Within r2SCAN and r2SCAN+rVV10, Hg(IO3)2 in P21 is found to have a highest polar longitudinal optical phonon frequency of 796 1/cm. Rb2C2O4 in P21/c was studied in DFT (r2SCAN), where its highest polar longitudinal optical phonon frequency equals 1640 1/cm. Ag$_{2}$Cr$_{2}$SnS$_{6}$ in C2/m, no. 12 was studied in r2SCAN and PBEsol+U, where its highest polar longitudinal optical phonon frequency equals 405 1/cm. Within DFT (r2SCAN), CaZrGe$_{2}$O$_{7}$ in C2, no. 5 is found to have a highest polar longitudinal optical phonon frequency of 924 1/cm. Within r2SCAN+U+rVV10 and HSE06, K2CoCl4 in P21/c is found to have a highest polar longitudinal optical phonon frequency of 338 1/cm. BaTiV2O8 in P-3m1 was studied in DFT (r2SCAN), where its highest polar longitudinal optical phonon frequency equals 985 1/cm. Within r2SCAN and r2SCAN+rVV10, YSc2In3Se6 in C2/m is found to have a highest polar longitudinal optical phonon frequency of 277 1/cm. AgAsO$_{4}$ in C2/c, no. 15 was studied in DFT (r2SCAN), where its highest polar longitudinal optical phonon frequency equals 867 1/cm. Sr$_{5}$Se$_{4}$S in I4/mmm, no. 139 was studied in r2SCAN and r2SCAN+rVV10, where its highest polar longitudinal optical phonon frequency equals 259 1/cm. La$_{11}$Y$_{5}$O$_{24}$ in C2, no. 5 was studied in DFT (r2SCAN), where its highest polar longitudinal optical phonon frequency equals 560 1/cm. Within DFT (r2SCAN), Na3AuS2 in R-3c is found to have a highest polar longitudinal optical phonon frequency of 380 1/cm. BaReH9 in Cmcm was studied in DFT (r2SCAN), where its highest polar longitudinal optical phonon frequency equals 2137 1/cm. Within r2SCAN+U and HSE06, CrAsO4 in Imma is found to have a highest polar longitudinal optical phonon frequency of 998 1/cm. Within DFT (r2SCAN), K3ReO2(CN)4 in P-1 is found to have a highest polar longitudinal optical phonon frequency of 2167 1/cm. Within DFT (r2SCAN), InGaSnO$_{5}$ in P2/m, no. 10 is found to have a highest polar longitudinal optical phonon frequency of 766 1/cm. Within r2SCAN and HSE06, LaCu2O4 in I41/a is found to have a highest polar longitudinal optical phonon frequency of 626 1/cm.